Experiment gives unstrained AlAs (zincblende, F-43m) a density of 3.76 g/cm³ (calculated from lattice parameter). When zinc blende AlAs (under biaxial strain of -1% in the (001) plane) is calculated with r²SCAN, the D_calc is 3.741 g/cm^3, the mean nearest-neighbour distance is 2.449 angstrom, the shortest Al–neighbor distance in the first coordination shell is 2.449 angstrom, the maximum first-shell bond length around aluminum is 2.449 angstrom and the strain component in the direction normal to (001) is 0.941 %.